Calculated properties

Calculations on rhombohedral ScInO3 [R-3] with HSE06 yield a HSE06 minimum same-k energy spacing from the lowest conduction band to the next near the conduction band minimum (up to 5 eV) of 2.05 eV.

Calculations on orthorhombic Ga4Sb2O9 [Pbam] (carriers: electrons) with HSE06 yield a HSE06 minimum same-k energy spacing from the lowest conduction band to the next near the conduction band minimum (up to 5 eV) of 0.84 eV.

Calculations on BaSiO3 [P212121] with HSE06 yield a HSE06 minimum same-k energy spacing from the lowest conduction band to the next near the conduction band minimum (up to 5 eV) of 1.10 eV.

Calculations on rhombohedral Mg5Zn2O7 [R-3m] with HSE06 yield a HSE06 minimum same-k energy spacing from the lowest conduction band to the next near the conduction band minimum (up to 5 eV) of 1.61 eV.

Calculations on monoclinic Ga2TaSbO8 [P2/c] (carriers: electrons) with HSE06 yield a HSE06 minimum same-k energy spacing from the lowest conduction band to the next near the conduction band minimum (up to 5 eV) of 0.60 eV.

Calculations on monoclinic CaAl3BO7 [C2] with HSE06 yield a HSE06 minimum same-k energy spacing from the lowest conduction band to the next near the conduction band minimum (up to 5 eV) of 2.06 eV.

Calculations on rhombohedral LaAgO2 [R-3m] with HSE06 yield a HSE06 minimum same-k energy spacing from the lowest conduction band to the next near the conduction band minimum (up to 5 eV) of 2.09 eV.

Calculations on monoclinic yttrium oxyorthogermanate [C2/c] (carriers: electrons) with HSE06 yield a HSE06 minimum same-k energy spacing from the lowest conduction band to the next near the conduction band minimum (up to 5 eV) of 1.16 eV.

Calculations on MgCdBe2S4 [P21] (carriers: electrons) with HSE06 yield a HSE06 minimum same-k energy spacing from the lowest conduction band to the next near the conduction band minimum (up to 5 eV) of 0.42 eV.

Calculations on tetragonal Cu2MgAl3PS5 [P-4] (carriers: both) with HSE06 yield a HSE06 minimum same-k energy spacing from the lowest conduction band to the next near the conduction band minimum (up to 5 eV) of 0.13 eV, a hole mass mh along the lowest-mass direction with the HSE06 hybrid functional of 1.39 m0, an assured hole density-of-states effective mass (HSE06) of 4.94 m0, a hole Fermi surface complexity factor (HSE06) of 4.6, an assured p-type complexity factor at the HSE06 level of 4.5 and a smallest HSE06-calculated vertical energy distance from the hole band to the next band near the VB edge of 0.00 eV.

With HSE06, we obtain for RbAl7O2N6 [I-4m2] (carriers: electrons) a HSE06 minimum same-k energy spacing from the lowest conduction band to the next near the conduction band minimum (up to 5 eV) of 0.08 eV.

With HSE06, we obtain for strontium hexagallate magnetoplumbite a HSE06 minimum same-k energy spacing from the lowest conduction band to the next near the conduction band minimum (up to 5 eV) of 0.26 eV.

Calculations on tetragonal CaNdAlO4 [P4/nmm] with HSE06 (remark: without spin-orbit coupling) yield a HSE06 minimum same-k energy spacing from the lowest conduction band to the next near the conduction band minimum (up to 5 eV) of 1.03 eV.

With HSE06, we obtain for monoclinic BeSi4O9 [C2] a HSE06 minimum same-k energy spacing from the lowest conduction band to the next near the conduction band minimum (up to 5 eV) of 1.53 eV.

Calculations on rhombohedral strontium orthoarsenate [R-3m] with HSE06 yield a HSE06 minimum same-k energy spacing from the lowest conduction band to the next near the conduction band minimum (up to 5 eV) of 1.27 eV.

Calculations on spinel magnesium gallate with HSE06 yield a HSE06 minimum same-k energy spacing from the lowest conduction band to the next near the conduction band minimum (up to 5 eV) of 2.89 eV.